First-principles data

The V_Ga–Ca_Ga center in wurtzite GaN (net magnetization 0 μB (q = 0), 1 μB (q = -1)) was studied in HISS (remark: a lower electronic state was found; such values missed their lab check), where its emission bandwidth at 0 K for electron capture by a center of charge 0 equals 0.53 eV and its luminescence band width at 0 K for capture of a hole by the defect with charge -1 equals 0.52 eV.
Within HISS, the V_C–F_C center in 4H-CSi (both on k sites of C, spin moment 0 μB in charge state +3 and 1 μB in charge state +2, metastable in charge state +3) (remark: such values missed their lab check) is found to have an emission bandwidth at 0 K for electron capture by a center of charge +3 of 0.42 eV and a luminescence band width at 0 K for capture of a hole by the defect with charge +2 of 0.42 eV.
Within DD-r2SCAN, Sn on Hf's site next to interstitial H in monoclinic HfO2 (P21/c) (net spin 0 μB at charge -1 and 1 μB at charge -2, in a metastable form at charge -1) (remark: one charge is never the lowest (negative U); the pair isn't bound at some charges; the host also self-traps holes; such values missed their lab check) is found to have a luminescence band width at 0 K for capture of a hole by the defect with charge -2 of 0.61 eV.